Calculations on YGa<sub>2</sub>AlP<sub>4</sub> [Pm] with PBEsol yield an average electron effective mass of 0.12 m0.
With PBEsol, we obtain for La<sub>2</sub>PtSi<sub>6</sub> [Amm2] a mean atomic volume of 20 Å³ per atom.
Calculations on Ca<sub>3</sub>IrNiO<sub>7</sub> [I4mm] with r2SCAN yield a magnetic moment per atom of 0.2 Bohr magnetons per atom.
Calculations on KRbAu2 [Fm-3m] with r²SCAN+rVV10 yield a mean atomic volume of 31 Å³ per atom.